Calculated properties

Task: estimate the r2SCAN+rVV10 shifted to the HSE06 gap result for C12H11BrN2O (P-1).
Answer: computed absorption onset energy minus bandgap 0.12 eV, photon energy hν at the 10 per micron onset of direct absorption 3.05 eV, direct absorption coefficient at 589 nm 0.00 per μm and limiting efficiency of a 0.5-micrometre-thick solar cell based on the direct absorption spectrum 3.9 %